1. YGa3Al2 (space group P-3m1, trigonal), (11-20)-oriented surface, 4.5 Å thick film: vdW-DF-C09 calculated band gap 0.00 eV
2. Ta2NbO6 (space group P4_2/mnm, tetragonal), (101)-oriented surface, 8.6 Å thick film: r2SCAN+D3(BJ) ionization energy 4.96 eV
3. W5Mo (space group C2/m, monoclinic), (100)-oriented surface, 18.9 Å thick film: DFT-r2SCAN density of states within about 0.2 eV of the Fermi level 0.622 states/eV per atom
4. WMoCu2Al8 (space group P312, trigonal), neutral Mo antisite on the Cu site (Mo_{Cu}) (next to 9 Al and 3 W), 36 atoms per supercell: DFT-r2SCAN density of states within about 0.4 eV of the Fermi level 0.446 states/eV per atom